Simulation summary

* La2AsI2 (P-3m1): vdW-DF3-opt2 mean atomic volume 35.7 Å3/atom
* Al16Bi7NbSe32 (I4, tetragonal): r2SCAN mean atomic volume 27.7 Å3/atom